DFT results

According to optB88-vdW//r2SCAN+rVV10, the reaction O-[C3H9Si]* + Hf(NMe2)4 → O-Hf(NMe2)3* + [C3H9Si]NMe2 (Hf(NMe2)4 = tetrakis(dimethylamido)hafnium) at a full inhibitor layer of methoxytrimethylsilane (bound by SiMe3(OMe) + H* → SiC3H9* + CH4O; 2.5 per nm²) on amorphous HfO$_2$ surface with an OH density of 6.7 nm⁻² (1.19 nm² surface unit cell) (remark: not checked against measurements; an unconfirmed saddle; one patch of a glass that a learned potential made; other bonds change too) has an E$_{TS}$ relative to the separated reactants of 0.61 eV and an activation barrier from the adsorbed state of 1.77 eV.

At the optB88-vdW//r2SCAN+rVV10 level, the reaction O-H* + Mo(cht)(CO)3 → O-Mo(CO)3(cht·H)* (Mo(cht)(CO)3 = tricarbonyl(cycloheptatriene)molybdenum) at a full inhibitor layer of bis(dimethylamino)dimethylsilane (bound by SiMe2(NMe2)2 + H* → SiC4H12N* + C2H7N; 2.1 per nm²), less one molecule per cell, on amorphous SiO2 with 4.1 OH per nm² (1.45 nm² cell) (remark: not checked against measurements; a lower path may exist; one patch of a glass that a learned potential made; the reference layer relaxed to a lower form; the slab has a lower form) shows an E$_{TS}$ relative to the separated reactants of 0.48 eV, an activation barrier from the adsorbed state of 1.51 eV and a shift of the transition-state energy by the inhibitor, inhibited less uninhibited surface, each at its best site of 0.73 eV.

According to optB88-vdW//r2SCAN+rVV10, the reaction [C2H3O2]* + Ru(EtCp)(dmpd) → dmpd* + [C2H3O2]Ru(EtCp) (Ru(EtCp)(dmpd) = (2,4-dimethylpentadienyl)(ethylcyclopentadienyl)ruthenium) at a full inhibitor layer of acetic acid (bound by AcOH + NH2* → C2H3O2* + NH3; 4.3 per nm²), less one molecule per cell, on amorphous Si3N4 with 4.3 NH2 and 4.3 NH per nm² (1.16 nm² cell) (remark: not checked against measurements; from a constrained structure, not a true saddle; its edge-sharing tetrahedra may be unusually reactive; one patch of a glass that a learned potential made; the slab has a lower form) has an E$_{TS}$ relative to the separated reactants of 3.64 eV and an activation barrier from the adsorbed state of 4.90 eV.

At the r2SCAN+rVV10 level, the reaction O-H* + Ru(tmm)(CO)3 → O-Ru(CO)3(tmm·H)* (Ru(tmm)(CO)3 = tricarbonyl(trimethylenemethane)ruthenium) at a full inhibitor layer of trimethoxy(propyl)silane (bound by Si(nPr)(OMe)3 + H* → SiC5H13O2* + CH4O; 2.0 per nm²) on amorphous WO3 with 4.1 OH per nm² (a model of tungsten's native oxide) (1.46 nm² cell) (remark: not checked against measurements; a structure isn't fully relaxed; from a constrained structure, not a true saddle; one patch of a glass that a learned potential made; other bonds change too; the true top may be higher) shows an E$_{TS}$ relative to the separated reactants of 0.87 eV, an activation barrier from the adsorbed state of 1.42 eV and a shift of the transition-state energy by the inhibitor, inhibited less uninhibited surface, each at its best site of 0.65 eV.

According to rev-vdW-DF2//r2SCAN+rVV10, the reaction HfCl4 → HfCl3* + Cl* at a full inhibitor layer of pivalic acid (bound by tBuCOOH → C5H9O2* + ½ H2; 3.4 per nm²), less one molecule per cell, on bare Cu(111) (1.48 nm² cell) (remark: not checked against measurements; the inhibitors move aside, over an unknown barrier) has an E$_{TS}$ relative to the separated reactants of -1.37 eV, an activation barrier from the adsorbed state of 0.43 eV, a shift of the transition-state energy by the inhibitor, inhibited less uninhibited surface, each at its best site of -0.73 eV and a reaction energy to the adsorbed products, relative to the separated reactants of -1.70 eV.

According to rev-vdW-DF2//r2SCAN+rVV10, the reaction MoF6 → MoF5* + F* at a full inhibitor layer of butylphosphonic acid (bound by BuPO3H2 + OH* → PC4H10O3* + H2O; 5.4 per nm²) on amorphous Al$_2$O$_3$ surface with an OH density of 7.2 nm⁻² (1.11 nm² surface unit cell) (remark: not checked against measurements; from a constrained structure, not a true saddle; one patch of a glass that a learned potential made; the reference layer relaxed to a lower form; the slab has a lower form) has an E$_{TS}$ relative to the separated reactants of 5.71 eV, an activation barrier from the adsorbed state of 6.01 eV and a shift of the transition-state energy by the inhibitor, inhibited less uninhibited surface, each at its best site of 7.15 eV.

According to rev-vdW-DF2//r2SCAN+rVV10, the reaction [C4H10O3P]H* + Ru(EtCp)2 → [C4H10O3P]Ru(EtCp)* + EtCpH (Ru(EtCp)2 = bis(ethylcyclopentadienyl)ruthenium) at a full inhibitor layer of butylphosphonic acid (bound by BuPO3H2 → PC4H10O3* + ½ H2; 5.7 per nm²), less one molecule per cell, on clean (0001) facet of Ru (1.57 nm² surface unit cell) (remark: not checked against measurements; from a constrained structure, not a true saddle; the reference layer relaxed to a lower form) has an E$_{TS}$ relative to the separated reactants of 3.65 eV and an activation barrier from the adsorbed state of 4.33 eV.

According to optB88-vdW//r2SCAN+rVV10, the reaction HfCp(NMe2)3 → C11H22HfN3* + H* (by C-H scission; HfCp(NMe2)3 = (cyclopentadienyl)tris(dimethylamido)hafnium) at a full inhibitor layer of butanoic acid (bound by nPrCOOH → C4H7O* + O* + ½ H2; 4.0 per nm²), less one molecule per cell, on clean (110) facet of W (1.48 nm² surface unit cell) (remark: not checked against measurements) has an E$_{TS}$ relative to the separated reactants of -0.78 eV, an activation barrier from the adsorbed state of 0.79 eV, a shift of the transition-state energy by the inhibitor, inhibited less uninhibited surface, each at its best site of 1.74 eV and a reaction energy to the adsorbed products, relative to the separated reactants of -1.62 eV.

According to rev-vdW-DF2//r2SCAN+rVV10, the reaction Ru(acac)2(CO)2 → Ru(acac)2(CO)* + CO (Ru(acac)2(CO)2 = bis(acetylacetonato)dicarbonylruthenium) on AlN(0001), with NH2 on three in four of the top Al atoms and NH3 on the rest (1.00 nm² cell) (remark: r2SCAN+rVV10 missed its lab check on barriers; the polar slab has an unscreened field) has an E$_{TS}$ relative to the separated reactants of 1.48 eV.

According to r2SCAN on r2SCAN+rVV10 geometries, the reaction P=O + HF → P(F)-OH of one molecule with one P=O bond in glassy phosphosilicate network of composition Si$_{32}$P$_4$O$_{74}$ with 0.125 P atoms per Si (at one 1.45 Å bond picked for a low product, with the attacked P bonded to 4 O, and the double bond's O to 1 P) (remark: barely checked against measurements; the glass is a bond-switching model; probably about 0.2 eV too low, to judge by coupled cluster on molecules) has a transition-state energy relative to the gas-phase molecule and pristine glass of 0.45 eV and an E$_{TS}$ − E(lowest state of the molecule beside the bond) of 1.03 eV.

According to r2SCAN+rVV10, the reaction Mo(C6H6)2 → C12H11Mo* + H* (by C-H scission) at a full inhibitor layer of (dimethylamino)trimethylsilane (bound by SiMe3(NMe2) → SiC5H14N* + ½ H2; 2.0 per nm²) on clean (110) facet of Mo (1.54 nm² surface unit cell) (remark: not checked against measurements; a structure isn't fully relaxed; an unconfirmed saddle; the inhibitors move aside, over an unknown barrier) has an E$_{TS}$ relative to the separated reactants of 0.38 eV and a shift of the transition-state energy by the inhibitor, inhibited less uninhibited surface, each at its best site of 3.73 eV.

According to rev-vdW-DF2//r2SCAN+rVV10, the reaction PH3(g) → PH2* + H* (dissociative adsorption) at the two atoms of one dimer (bare Si and bare Si) on clean Si(001)-2×1, with one Ga atom in the nearest like top site that isn't bonded to the site (2.36 nm² cell) (remark: r2SCAN+rVV10 missed its lab check on barriers) has an E$_{TS}$ relative to separated reactants of -0.37 eV and a backward reaction barrier of 1.76 eV.